Calculated properties

Calculations on Cs2AgSbCl6 double perovskite (Fm-3m) (+3.6% biaxial strain in the (111) plane) with CHGNet 0.3.0 (machine-learned potential) yield an elastic strain energy of 4.773 meV/atom and an average in-plane stress (σxx + σyy)/2 (tensile > 0) of 0.657 GPa.
Calculations on cubic C (Fd-3m) (biaxially strained by +0.8% in the (001) plane) with RPBE yield an elastic strain energy of 2.077 meV/atom and an average in-plane stress (σxx + σyy)/2 (tensile > 0) of 8.757 GPa.
With Tersoff (force field), we obtain for α-quartz SiO2 (P3121) (biaxially strained by -0.5% in the (0001) plane) an elastic strain energy of 0.231 meV/atom and an average in-plane stress (σxx + σyy)/2 (tensile > 0) of -0.548 GPa.
Calculations on wurtzite BP (biaxially strained by -3.6% in the (11-20) plane) with SevenNet-0 (machine-learned potential) yield an elastic strain energy of 25.87 meV/atom and an average in-plane stress (σxx + σyy)/2 (tensile > 0) of -9.924 GPa.
With PET-OMat-S (machine-learned potential), we obtain for dolomite MgCaC2O6 (R-3) (biaxially strained by -3% in the (0001) plane) an elastic strain energy of 12.76 meV/atom and an average in-plane stress (σxx + σyy)/2 (tensile > 0) of -6.239 GPa.
With SevenNet-0 (machine-learned potential), we obtain for rock-salt SnAs (Fm-3m) (ε_[001] = +1%, uniaxial) an elastic strain energy of 0.949 meV/atom and an axial stress under uniaxial loading (tensile positive) of 1.214 GPa.
With DFT-PBE, we obtain for GaAl2N3 (I4/mmm) (-2.25% biaxial strain in the (100) plane, other dimensions held) an elastic strain energy of 19.64 meV/atom and an average in-plane stress (σxx + σyy)/2 (tensile > 0) of -16.20 GPa.
Calculations on Be (P63/mmc) (+2.4% uniaxial strain along [0001]) with MACE-MPA-0 (machine-learned potential) yield an elastic strain energy of 3.948 meV/atom and an axial stress under uniaxial loading (tensile positive) of 6.489 GPa.
Calculations on tetragonal Sr2ZnN2 (strontium zinc nitride) (I4/mmm) (biaxially strained by +0.75% in the (001) plane) with PET-MAD-S 1.6 (machine-learned potential) yield an elastic strain energy of 0.924 meV/atom and an average in-plane stress (σxx + σyy)/2 (tensile > 0) of 1.026 GPa.
With LAK, we obtain for trigonal Mg3Sb2 (biaxially strained by -1.5% in the (0001) plane) an elastic strain energy of 4.290 meV/atom and an average in-plane stress (σxx + σyy)/2 (tensile > 0) of -1.736 GPa.
With LAK, we obtain for zinc-blende AlAs (ε_[001] = +1.5%, uniaxial) an elastic strain energy of 1.450 meV/atom and an axial stress under uniaxial loading (tensile positive) of 1.343 GPa.
With PET-OMat-S (machine-learned potential), we obtain for zinc-blende ZnS (F-43m) (-1.5% biaxial strain in the (001) plane) an elastic strain energy of 2.673 meV/atom and an average in-plane stress (σxx + σyy)/2 (tensile > 0) of -1.422 GPa.
Calculations on B1 ZrC ((001) plane strained biaxially by +3%, remaining dimensions unchanged) with PET-OMAD-S (machine-learned potential) yield an elastic strain energy of 38.81 meV/atom and an average in-plane stress (σxx + σyy)/2 (tensile > 0) of 14.39 GPa.
With MACE-MPA-0 (machine-learned potential), we obtain for orthorhombic OsB2 (biaxially strained by -1.2% in the (010) plane) an elastic strain energy of 4.947 meV/atom and an average in-plane stress (σxx + σyy)/2 (tensile > 0) of -7.559 GPa.
Calculations on Ti2CGe MAX phase (P63/mmc) (+0.75% uniaxial strain along [0001]) with DFT (r2SCAN) yield an elastic strain energy of 0.606 meV/atom and an axial stress under uniaxial loading (tensile positive) of 1.958 GPa.
Calculations on trigonal GaSrSiH (P3m1) (biaxially strained by +3.6% in the (0001) plane) with PBE+D3(BJ) yield an elastic strain energy of 22.74 meV/atom and an average in-plane stress (σxx + σyy)/2 (tensile > 0) of 5.140 GPa.